compound, space group, case, method, theoretical energy of the lowest optically active exciton (with Eg from G0W0) [eV]
VLi3O4, No. 121, gap: G0W0, "the Bethe-Salpeter equation (on r2SCAN's bands, from G0W0's gap)", 4.50
olivine Mg2SiO4, -, gap: G0W0, "the Bethe-Salpeter equation (on r2SCAN's bands, from G0W0's gap)", 8.14
AlNaK2H5, No. 5, gap: G0W0, "the Bethe-Salpeter equation (on r2SCAN's bands, from G0W0's gap)", 0.98